Computed values

| crystal | system | theory | remark | result |
|---|---|---|---|---|
| nitrided SiO2 film on the polar 4H-SiC surfaces | Si atom (bonded to 4 O at 1.58 to 1.80 Å; 3.0 Å from the defect's centre; 3.8 Å into the amorphous SiO2 from the interface at the Si face (0001) of 4H-SiC) at an O vacancy (charge +2; 5.4 Å into the amorphous SiO2 from the interface at the Si face (0001) of 4H-SiC) in a stack | PBEsol ΔSCF on HSE06 geometries | atoms' shifts narrowly missed their lab check; one small model of the interface; atoms move off their sites; a final state kept from drawing electrons into an empty level; the frozen core made Si's shifts 12% too large in test molecules | Si 2p core-level shift relative to the same atom in the defect-free structure 1.84 eV; initial-state Si 2p binding energy shift relative to the same atom in the defect-free structure 2.05 eV; final-state (screening) contribution to the Si 2p binding energy shift relative to the same atom in the defect-free structure -0.21 eV |
| model 3 of the SiO2/Si(001) interface | Si atom (bonded to 4 O at 1.60 to 1.63 Å; 1.1 Å into the amorphous SiO2 from the interface) in a stack | PBEsol ΔSCF on HSE06 geometries | atoms' shifts narrowly missed their lab check; one small model of the interface; the frozen core made Si's shifts 12% too large in test molecules; includes this model's interface dipole | Si 2p core-level shift with respect to the mean binding energy in the silicon interior 3.29 eV; Si 2p BE shift due to initial-state effects, relative to the average BE inside the Si 1.44 eV; electronic relaxation contribution to the Si 2p BE shift from the average over interior atoms of the silicon layer 1.85 eV |
| 4H-carborundum | fluorine at an interstitial site next to oxygen at an interstitial site (F_i–O_i), 4H polytype, charge -1, on the C site with 4 Si at 1.88 to 1.90 Å, atom: Si with 1 O at 1.63 Å, 1 F at 1.86 Å and 3 C at 1.89 to 1.91 Å, 1.6 Å from the defect | r2SCAN ΔSCF | such values missed their lab check; the frozen core may make Si's shifts 10 to 20% too large | Si 2p BE shift referenced to the same crystallographic site in the pristine host -0.01 eV; Si 2p binding energy minus its site-averaged value in the defect-free lattice 0.00 eV; initial-state contribution to the Si 2p core-level shift relative to the same site in the perfect crystal -0.15 eV; core-hole screening component of the silicon 2p XPS chemical shift vs. the same crystallographic site in the defect-free crystal 0.14 eV |
| zinc-blende Si0.5Ge0.5 | tin substituting for germanium next to a missing silicon atom (Sn_Ge–v_Si), an ordered alloy, charge -2, atom: Si with 3 Ge at 2.40 to 2.44 Å and 1 Sn at 2.74 Å, 2.3 Å from the defect | PBEsol ΔSCF on r2SCAN geometries | such values missed their lab check; one k-point can split like atoms by about 0.3 eV; the frozen core may make Si's shifts 10 to 20% too large | Si 2p core-level shift relative to the perfect crystal -0.83 eV |